Simulation summary

Formula; System; Theory; Remark; Result
single O atom inserted into amorphous W50Si20N30; 1.94, 1.96 and 2.01 Å from nearby tungsten atoms, at one cell's lowest-energy site; DFT (r2SCAN); a learned potential made the glass; "vibrational frequency of O in the fixed host (lowest of three modes) 377 cm⁻¹; vibrational frequency of O in the fixed host (middle of three modes) 557 cm⁻¹; vibrational frequency of O in the fixed host (highest of three modes) 737 cm⁻¹"
atomic O on the Al/Ru-terminated RuAl(110) surface; 1.3 O atoms/nm², most stable site; rev-vdW-DF2; -; "vibrational frequency of O in the fixed host (lowest of three modes) 352 cm⁻¹; vibrational frequency of O in the fixed host (middle of three modes) 418 cm⁻¹; vibrational frequency of O in the fixed host (highest of three modes) 497 cm⁻¹"
O* on Rh(111); adsorbate density 14.2 O nm⁻² (8/cell), lowest-energy position of the weakest-bound atom, remaining adsorbates on the surface; rev-vdW-DF2; -; "vibrational frequency of O in the fixed host (lowest of three modes) 504 cm⁻¹; vibrational frequency of O in the fixed host (middle of three modes) 506 cm⁻¹; vibrational frequency of O in the fixed host (highest of three modes) 520 cm⁻¹"
transition state for O diffusion into the ferromagnetic Co(0001) surface; 4.2 atoms of O per nm² adsorbed (2 per cell), weakest-bound atom between its most favourable site at most 2.15 Å below the surface and its most favourable site 2.15–4.3 Å below, the others remaining on the surface; rev-vdW-DF2; -; "vibrational frequency of O in the fixed host (lower of two modes across the path) 662 cm⁻¹; vibrational frequency of O in the fixed host (higher of two modes across the path) 668 cm⁻¹"
the transition state for diffusion of O into the Ru(10-10) surface; the most weakly bound atom of an adsorbed layer of 4.3 O atoms/nm² (3 per cell), with the others left on the surface, between its most stable site up to 2.15 Å deep and that 2.15 to 4.3 Å deep; rev-vdW-DF2; -; "vibrational frequency of O in the fixed host (lower of two modes across the path) 617 cm⁻¹; vibrational frequency of O in the fixed host (higher of two modes across the path) 692 cm⁻¹"
atomic oxygen incorporated interstitially just below the Sc-terminated (010) facet of ScSi; axes c < a < b, the most weakly bound atom of an adsorbed layer of 5.2 O atoms/nm² (3 per cell), with the others left on the surface, most stable site 2.15 to 4.3 Å deep; rev-vdW-DF2; metastable, as a structure with a displaced host atom lies lower; "vibrational frequency of O in the fixed host (lowest of three modes) 321 cm⁻¹; vibrational frequency of O in the fixed host (middle of three modes) 346 cm⁻¹; vibrational frequency of O in the fixed host (highest of three modes) 397 cm⁻¹"
Al/Co-terminated CoAl(110) with O in a subsurface interstitial position; adsorbate density 4.4 O nm⁻² (3/cell), lowest-energy position of the weakest-bound atom for depths from 2.15 to 4.3 Å, remaining adsorbates on the surface; rev-vdW-DF2; magnetic, but relaxed without spin; "vibrational frequency of O in the fixed host (lowest of three modes) 342 cm⁻¹; vibrational frequency of O in the fixed host (middle of three modes) 392 cm⁻¹; vibrational frequency of O in the fixed host (highest of three modes) 625 cm⁻¹"
O occupying an interstitial site under the Si-terminated (021) face of C49-TiSi2; axes a < c < b, 1.2 O atoms/nm², most stable site up to 2.37 Å deep; rev-vdW-DF2; "the real surface would probably be partly covered by its own adatoms; metastable, as a structure with a displaced host atom lies lower"; "vibrational frequency of O in the fixed host (lowest of three modes) 315 cm⁻¹; vibrational frequency of O in the fixed host (middle of three modes) 407 cm⁻¹; vibrational frequency of O in the fixed host (highest of three modes) 532 cm⁻¹"